Simulation summary

At the r²SCAN level, InZrSeS (R3m) shows a 5s-projected electron count per In site in the occupied bands of 1.7, an In 5s-band center vs. E$_F$ (occupied states) of -4.27 eV, a 5p-projected electron count per In site in the occupied bands of 1.2, a 4d-projected electron count per Zr site in the occupied bands of 2.8, a 4p-projected electron count per Se site in the occupied bands of 4.5 and a Se 4p-band center vs. E$_F$ (occupied states) of -3.60 eV.

At the r2SCAN+rVV10 level, orthorhombic Ba11 Sb10 (Immm) shows a 5p-projected electron count per Ba site in the occupied bands of 6.0, a Ba 5p-band center vs. E$_F$ (occupied states) of -14.02 eV, a 5s-projected electron count per Sb site in the occupied bands of 1.8, a Sb 5s-band center vs. E$_F$ (occupied states) of -8.67 eV, a 5p-projected electron count per Sb site in the occupied bands of 4.5 and a Sb 5p-band center vs. E$_F$ (occupied states) of -1.87 eV.

At the r²SCAN level, orthorhombic La3 Ni8 Zn3 (Immm) shows a 3d-projected electron count per Zn site in the occupied bands of 9.9 and a Zn 3d-band center vs. E$_F$ (occupied states) of -7.41 eV.

According to r²SCAN, tetragonal Ca2 Cu4 Ga3 Pd1 (P$\bar{4}$m2) has a 4d-projected electron count per Pd site in the occupied bands of 9.5, a Pd 4d-band center vs. E$_F$ (occupied states) of -3.01 eV, a 3d-projected electron count per Cu site in the occupied bands of 9.7, a Cu 3d-band center vs. E$_F$ (occupied states) of -3.23 eV, a 4s-projected electron count per Ga site in the occupied bands of 1.5 and a Ga 4s-band center vs. E$_F$ (occupied states) of -6.42 eV.

At the r²SCAN level, cubic Co4 Cu1 Fe1 Se8 (F$\bar{4}$3m) shows a 3d-projected electron count per Cu site in the occupied bands of 9.7, a Cu 3d-band center vs. VBM (occupied states) of -2.39 eV, a 3d-projected electron count per Co site in the occupied bands of 7.7, a Co 3d-band center vs. VBM (occupied states) of -1.66 eV, a 3d-projected electron count per Fe site in the occupied bands of 6.4 and a Fe 3d-band center vs. VBM (occupied states) of -3.59 eV.

According to r²SCAN, trigonal Cu7 Pt4 Rh1 (P$\bar{3}$m1) has a 4d-projected electron count per Rh site in the occupied bands of 8.3, a Rh 4d-band center vs. E$_F$ (occupied states) of -2.61 eV, a 5d-projected electron count per Pt site in the occupied bands of 9.1, a Pt 5d-band center vs. E$_F$ (occupied states) of -3.65 eV, a 3d-projected electron count per Cu site in the occupied bands of 9.8 and a Cu 3d-band center vs. E$_F$ (occupied states) of -2.58 eV.

At the r²SCAN level, tetragonal Co7 Ga16 Ti6 (I4/mmm) shows a 4p-projected electron count per Ga site in the occupied bands of 2.3 and a Ga 4p-band center vs. E$_F$ (occupied states) of -3.98 eV.

At the r²SCAN level, ZrGa2Al6 (C2/m) shows a 3p-projected electron count per Al site in the occupied bands of 2.0 and an Al 3p-band center vs. E$_F$ (occupied states) of -4.21 eV.

At the r²SCAN level, Zr3MnB7 (Cmcm) shows a 4d-projected electron count per Zr site in the occupied bands of 3.0, a Zr 4d-band center vs. E$_F$ (occupied states) of -3.40 eV, a 3d-projected electron count per Mn site in the occupied bands of 5.7, a Mn 3d-band center vs. E$_F$ (occupied states) of -2.86 eV, a 2p-projected electron count per B site in the occupied bands of 2.5 and a B 2p-band center vs. E$_F$ (occupied states) of -4.88 eV.

At the r²SCAN level, tetragonal Cu2 Pd5 Sb1 Sr2 (P4/mbm) shows a 5p-projected electron count per Sb site in the occupied bands of 3.7 and a Sb 5p-band center vs. E$_F$ (occupied states) of -3.26 eV.

At the r²SCAN level, orthorhombic Ga3 Mg1 Sc2 (Fmmm) shows a 3d-projected electron count per Sc site in the occupied bands of 2.0, a Sc 3d-band center vs. E$_F$ (occupied states) of -1.55 eV, a 4s-projected electron count per Ga site in the occupied bands of 1.1, a Ga 4s-band center vs. E$_F$ (occupied states) of -6.84 eV, a 4p-projected electron count per Ga site in the occupied bands of 2.6 and a Ga 4p-band center vs. E$_F$ (occupied states) of -2.92 eV.

According to r²SCAN, tetragonal Al1 La2 Pd4 Si3 (P$\bar{4}$m2) has a 3p-projected electron count per Al site in the occupied bands of 2.1, an Al 3p-band center vs. E$_F$ (occupied states) of -3.24 eV, a 3p-projected electron count per Si site in the occupied bands of 2.9 and a Si 3p-band center vs. E$_F$ (occupied states) of -3.14 eV.

According to r²SCAN, Mg3IrPd2Sn3 (P-62m) has a 5p-projected electron count per Sn site in the occupied bands of 3.1 and a Sn 5p-band center vs. E$_F$ (occupied states) of -3.50 eV.

At the r²SCAN level, PtAgSn2 (P-3m1) shows a 5p-projected electron count per Sn site in the occupied bands of 2.6 and a Sn 5p-band center vs. E$_F$ (occupied states) of -3.24 eV.

According to r²SCAN, rhombohedral Al1 Ca1 In2 Pd4 (R$\bar{3}$m) has a 4d-projected electron count per Pd site in the occupied bands of 9.4, a Pd 4d-band center vs. E$_F$ (occupied states) of -3.32 eV, a 5s-projected electron count per In site in the occupied bands of 1.2, an In 5s-band center vs. E$_F$ (occupied states) of -6.19 eV, a 5p-projected electron count per In site in the occupied bands of 2.3 and an In 5p-band center vs. E$_F$ (occupied states) of -2.99 eV.

According to r2SCAN+U, orthorhombic Mn1 Np1 O8 Sc2 (Cmmm) has a 3d-projected electron count per Mn site in the occupied bands of 4.7, a Mn 3d-band center vs. VBM (occupied states) of -4.01 eV, a 3d-projected electron count per Sc site in the occupied bands of 1.1, a Sc 3d-band center vs. VBM (occupied states) of -2.81 eV, a 6d-projected electron count per Np site in the occupied bands of 1.6 and a Np 6d-band center vs. VBM (occupied states) of -4.00 eV.